{"formula": "ligand-exchange channel of the gas-phase RhH(CO)4 + SiH3N(CH3)2 reaction leading to Rh(N(CH3)2)(CO)4 + SiH4", "xc": "PBE0-D3(BJ)//ωB97X-D3(BJ)", "remark": "not checked against measurements; DFT didn't confirm the whole path; part of the path wasn't followed, so the barrier may be higher", "transition-state enthalpy at 298 K (relative to the separated reactants, singlet path) [kJ/mol]": 173.2}
{"formula": "one adsorbed Pb atom on an Au(111) substrate", "xc": "r2SCAN+rVV10", "distance to the nearest Au atom (at its lowest site) [Å]": 2.79, "height above the clean surface's outermost atom (at its lowest site) [Å]": 2.19, "Bader charge (at its lowest site) [e]": 0.67, "magnitude of its Hirshfeld spin moment (at its lowest site) [μB]": 0.00, "energy in the hcp hollow less that in the fcc hollow [eV]": 0.079}
{"formula": "indium zinc oxide (amorphous, 1 In per 5 Zn)", "case": "In atom (bonded to 6 O at 2.11 to 2.44 Å), pristine, quenched model 6", "xc": "LAK on r2SCAN geometries", "remark": "such values missed their lab check, which had only other elements; a learned potential made the glass", "quadrupole coupling C_Q of ¹¹⁵In [MHz]": 333}
{"formula": "tungsten carbide (WC)", "sg": "P-6m2", "case": "Cr diffusing by the vacancy mechanism, on the W sublattice, in a pair with one W vacancy", "xc": "r2SCAN", "remark": "this method missed its lab check", "activation energy of diffusion at a fixed vacancy concentration [eV]": 3.63}